We ran HSE06 on the Ge-Ge pair (Ge$_{Al}$–Ge$_{Al}$) in wurtzite AlN in No. 186 (charge +1, spin 1/2, about Cs symmetry, nucleus: Al with 4 N at 1.88 to 1.90 Å, 3.16 Å from the atom with the most spin, mean of 2 alike) (remark: this charge is never the stable one; the isotropic part lacks core polarization) and found that its isotropic ²⁷Al hyperfine coupling a is 13.5 MHz and its axial ²⁷Al hyperfine coupling b (A∥ = a + 2b) is 0.82 MHz.